PBE gives the (001) surface of FeSi-type RuSi (space group P213) (4.7 Å film) a surface energy σ of 1.99 J/m^2.
SevenNet-0 (machine-learned potential) gives a (110)-oriented surface of chalcopyrite AgGaSe₂ (6.3 Å thick film) a surface energy σ of 0.25 J/m^2.
PET-MAD-S 1.6 (machine-learned potential) predicts that a (001)-oriented surface of TiNbN₂ (space group I4₁/amd) (8.6 Å thick film) has a surface energy σ of 1.02 J/m^2.
LDA predicts that a (001)-oriented surface of B20 NiSi (6.8 Å thick film) has a surface energy σ of 1.21 J/m^2.
rigid-ion Morse (force field) gives the (100) surface of SnSiO4 (space group P-421m) (11.3 Å film) a surface energy σ of 1.46 J/m^2.
LDA gives a (11-20)-oriented surface of Cs₂FI (space group R-3m) (9.6 Å thick film) (remark: doubtful: it includes the strain energy of another functional's geometry) a surface energy σ of 0.14 J/m^2.
PBEsol gives a (010)-oriented surface of Sc₃In₂GaN₆ (space group C2/m) (9.6 Å thick film) a surface energy σ of 2.03 J/m^2.
LDA gives a (11-20)-oriented surface of NaCrS₂ (space group P-3m1) (7.0 Å thick film) (remark: doubtful: it includes the strain energy of another functional's geometry) a surface energy σ of 1.06 J/m^2.
PET-OMat-S+D3(BJ) (machine-learned potential) gives a (11-20)-oriented surface of Cd₂HgSeTe₂ (space group P3m1) (9.0 Å thick film) a surface energy σ of 0.31 J/m^2.
PBE gives the (110) surface of zinc-blende InSb (space group F-43m) (7.0 Å film) a surface energy σ of 0.38 J/m^2.
r²SCAN gives a (11-20)-oriented surface of Cd₂ZnS₂Se (space group P3m1) (8.3 Å thick film) (remark: doubtful: it includes the strain energy of another functional's geometry) a surface energy σ of 0.42 J/m^2.
vdW-DF-cx predicts that a (010)-oriented surface of Ag₃In₂BiO₆ (space group C2/m) (10.2 Å thick film) (remark: doubtful: it includes the strain energy of another functional's geometry) has a surface energy σ of 1.05 J/m^2.
MACE-MPA-0 (machine-learned potential) gives a (001)-oriented surface of m-HfO₂ (10.6 Å thick film) a surface energy σ of 1.19 J/m^2.
r²SCAN predicts that a (010)-oriented surface of FeSb₂ (space group Pnnm) (6.4 Å thick film) (remark: doubtful: it includes the strain energy of another functional's geometry) has a surface energy σ of 1.06 J/m^2.
r²SCAN gives a (0001)-oriented surface of C40 VSi₂ (space group P6₄22) (4.2 Å thick film) (remark: doubtful: it includes the strain energy of another functional's geometry) a surface energy σ of 2.21 J/m^2.
r²SCAN gives the (001) surface of LiCoAs (space group P4/nmm) (12.1 Å film) a surface energy σ of 0.42 J/m^2.
PBE gives a (110)-oriented surface of Y₂PtZn (space group P4/mmm) (7.5 Å thick film) a surface energy σ of 1.06 J/m^2.
optB86b-vdW gives a (010)-oriented surface of beta-Ga₂Se₃ (17.5 Å thick film) (remark: doubtful: it includes the strain energy of another functional's geometry) a surface energy σ of 0.52 J/m^2.
PBE gives a (100)-oriented surface of YSc₅N₆ (space group C2/m) (14.6 Å thick film) a surface energy σ of 2.66 J/m^2.
PET-MAD-S 1.6 (machine-learned potential) predicts that a (010)-oriented surface of InGaAlAs₃ (space group Imm2) (8.3 Å thick film) has a surface energy σ of 0.67 J/m^2.
PBE gives a (110)-oriented surface of c-BN (7.6 Å thick film) (remark: doubtful: it includes the strain energy of another functional's geometry) a surface energy σ of 3.10 J/m^2.
PBEsol gives the (10-10) surface of hcp Hf (space group P63/mmc) (5.5 Å film) a surface energy σ of 2.06 J/m^2.
SevenNet-0+D3(BJ) (machine-learned potential) predicts that a (11-20)-oriented surface of ordered Ga₀.₈Al₀.₂As (space group Cm) (8.1 Å thick film) has a surface energy σ of 0.80 J/m^2.
MACE-MPA-0 (machine-learned potential) gives a (11-20)-oriented surface of Li₂TaNbO₆ (space group R-3) (5.2 Å thick film) a surface energy σ of 0.78 J/m^2.